Computed values

hexagonal BiFr3 (space group P63/mmc, hexagonal); PET-MAD-S 1.6 (machine-learned potential); volume: 59 Å³/atom
orthorhombic CuNb3 (space group Cmmm, orthorhombic); AM05; density of states within about 0.2 eV of the Fermi level: 0.815 states/eV per atom; mean Fermi velocity: 4.162 10⁵ m/s
orthorhombic HgSe2Te2Zn3 (space group Pmm2, orthorhombic); PET-OMat-S+D3(BJ) (machine-learned potential) (remark: without LO-TO splitting); top optical phonon: 208 cm-1
Zr4PSe5 (space group C2/m), +2.4% biaxial strain in the (001) plane; r2SCAN+D3(BJ)-ATM+SOC; calculated band gap: 0.0 eV